Computed values

amorphous InGaZnO4 (cooled at 270 K/ps), In atom (neighbours O at 2.06, 2.09, 2.09, 2.18 and 2.51 Å; nearest metal Zn at 3.03 Å; 3.67 Å from the defect) at an O vacancy (charge +1; the missing O was bonded to 1 In and 2 Ga; nearest metals Ga at 1.5 Å, Ga at 1.7 Å, In at 2.4 Å, In at 3.4 Å and In at 3.7 Å) by DFT-r2SCAN (remark: not checked against measurements; a learned potential made the glass; this method's Ga and In couplings were 30 to 70% too small in two measured radicals; the isotropic part lacks core polarization; this form is never the stable one in HSE06) => isotropic ¹¹⁵In hyperfine coupling 52.2 MHz, principal ¹¹⁵In hyperfine value (smallest in size) 51.6 MHz, principal ¹¹⁵In hyperfine value (middle in size) 52.0 MHz, principal ¹¹⁵In hyperfine value (largest in size) 53.1 MHz